First-principles data

a-In-Ga-O (cation ratio In:Ga = 2:1), Ga atom (bonded to 4 O; to 5 O without the defect; 3.24 Å from the defect) at two interstitial H from a split H2 (charge 0; as one H on metal and a hydroxyl; the metals nearest to either H are In at 1.7 Å, Ga at 2.5 Å, In at 2.7 Å, In at 2.8 Å and In at 3.0 Å) by LAK on r²SCAN geometries (remark: such values missed their lab check; a learned potential made the glass) => quadrupole coupling C_Q of ⁷¹Ga 12.7 MHz
a-In-Ga-O (cation ratio In:Ga = 1:5), Ga atom (bonded to 5 O; 3.60 Å from the defect) at an O vacancy holding one H (charge -1; as H on metal; the missing O was bonded to 3 Ga; nearest metals Ga at 1.6 Å, Ga at 1.8 Å, Ga at 2.5 Å, Ga at 3.4 Å and Ga at 3.6 Å) by HSE06 on r²SCAN geometries (remark: such values missed their lab check; a learned potential made the glass; metals trap two of the electrons, and in HSE06 such forms are almost never as stable as charge +1) => quadrupole coupling C_Q of ⁷¹Ga -17.3 MHz
amorphous Ga-Zn oxide (Ga:Zn = 5:1), Ga atom (bonded to 5 O at 1.84 to 2.03 Å), defect-free, quenched sample 4 by DFT (r2SCAN) (remark: such values missed their lab check; a learned potential made the glass) => quadrupole coupling C_Q of ⁷¹Ga -8.6 MHz, field-gradient asymmetry η 0.85
InGaZnO₄ (amorphous), Ga atom (bonded to 5 O and 1 H; to 5 O without the defect; 1.90 Å from the defect) at an O vacancy with one H 2.2 Å away (charge -1; as H on metal; the missing O was bonded to 1 In, 1 Ga and 1 Zn; the metals nearest to the vacant site are In at 1.6 Å, Ga at 1.7 Å, Zn at 2.5 Å, Zn at 2.7 Å and Ga at 3.7 Å) by LAK on r²SCAN geometries (remark: such values missed their lab check; a learned potential made the glass; metals trap two of the electrons, and in HSE06 such forms are almost never as stable as charge +1) => quadrupole coupling C_Q of ⁷¹Ga -11.9 MHz
amorphous In-Ga-Zn oxide (In:Ga:Zn = 2:1:3), Ga atom (bonded to 5 O; 3.26 Å from the defect) at two interstitial H from a split H2 (charge 0; as one H on metal and a hydroxyl; the metals nearest to either H are Zn at 1.7 Å, Zn at 1.8 Å, Zn at 2.2 Å, In at 2.6 Å and In at 2.8 Å) by DFT (r2SCAN) (remark: such values missed their lab check; a learned potential made the glass) => quadrupole coupling C_Q of ⁷¹Ga -9.9 MHz, field-gradient asymmetry η 0.53
Ga₂O₃ (amorphous), Ga atom (bonded to 5 O and 1 H; to 5 O without the defect; 2.02 Å from the defect) at interstitial H (charge -1; as H on metal; nearest metals Ga at 1.6 Å, Ga at 2.0 Å, Ga at 2.7 Å, Ga at 2.9 Å and Ga at 2.9 Å) by DFT (r2SCAN) (remark: such values missed their lab check; a learned potential made the glass; usually not the lowest form at this charge) => quadrupole coupling C_Q of ⁷¹Ga 15.8 MHz, field-gradient asymmetry η 0.51
amorphous Ga-Zn oxide (Ga:Zn = 2:1), Ga atom (bonded to 4 O; 2.77 Å from the defect) at interstitial H (charge +1; as a hydroxyl; nearest metals Ga at 2.4 Å, Zn at 2.5 Å, Zn at 2.6 Å, Ga at 2.8 Å and Ga at 3.1 Å) by LAK on r²SCAN geometries (remark: such values missed their lab check; a learned potential made the glass) => quadrupole coupling C_Q of ⁷¹Ga 18.3 MHz
amorphous In-Ga-Zn oxide (In:Ga:Zn = 1:3:2), Ga atom (bonded to 4 O; to 5 O without the defect; 3.29 Å from the defect) at an O vacancy (charge 0; the missing O was bonded to 2 In, 1 Ga and 1 Zn; nearest metals In at 1.8 Å, Zn at 1.9 Å, In at 2.3 Å, Zn at 3.2 Å and Ga at 3.2 Å) by LAK on r²SCAN geometries (remark: such values missed their lab check; a learned potential made the glass; includes a lasting rearrangement of the glass) => quadrupole coupling C_Q of ⁷¹Ga 13.4 MHz
a-In-Ga-O (cation ratio In:Ga = 1:2), Ga atom (bonded to 5 O at 1.89 to 1.97 Å), quenched sample no. 3, free of defects by DFT (r2SCAN) (remark: such values missed their lab check; a learned potential made the glass) => quadrupole coupling C_Q of ⁷¹Ga -9.8 MHz, field-gradient asymmetry η 0.83
amorphous indium gallium zinc oxide with an atomic ratio of In:Ga:Zn = 2:1:2, Ga atom (bonded to 4 O; 3.85 Å from the defect) at an O vacancy (charge +2; the missing O was bonded to 2 In, 1 Ga and 1 Zn; nearest metals Zn at 2.0 Å, Ga at 2.5 Å, In at 2.6 Å, In at 2.7 Å and Ga at 2.8 Å) by DFT (r2SCAN) (remark: such values missed their lab check; a learned potential made the glass) => quadrupole coupling C_Q of ⁷¹Ga 19.0 MHz, field-gradient asymmetry η 0.54
amorphous indium gallium zinc oxide with an atomic ratio of In:Ga:Zn = 1:4:1, Ga atom (bonded to 5 O; to 4 O without the defect; 2.28 Å from the defect) at interstitial H (charge +1; as a hydroxyl; nearest metals Ga at 2.3 Å, In at 2.5 Å, In at 2.5 Å, Ga at 2.6 Å and Ga at 2.8 Å) by LAK on r²SCAN geometries (remark: such values missed their lab check; a learned potential made the glass) => quadrupole coupling C_Q of ⁷¹Ga -28.6 MHz
amorphous indium gallium zinc oxide with an atomic ratio of In:Ga:Zn = 10:1:1, Ga atom (bonded to 4 O; 2.77 Å from the defect) at an O vacancy holding one H (charge +1; as H on metal; the missing O was bonded to 2 Ga and 1 Zn; nearest metals Ga at 1.8 Å, Zn at 1.9 Å, Ga at 2.8 Å, Ga at 3.2 Å and In at 3.5 Å) by LAK on r²SCAN geometries (remark: such values missed their lab check; a learned potential made the glass; the sign means little, as η is near 1) => quadrupole coupling C_Q of ⁷¹Ga 17.6 MHz